Calculated properties

Calculations on MgCd<sub>2</sub>ZnO<sub>4</sub> (Amm2, #38) with DFT-r2SCAN yield a lowest zone-centre optic mode frequency (negative when imaginary) of 54.81 cm-1, an isotropic average of the lattice thermal conductivity tensor at 300 K of 15.71 W/m·K and a directionally averaged lattice thermal conductivity at 300 K without isotope scattering of 16.51 W/m·K.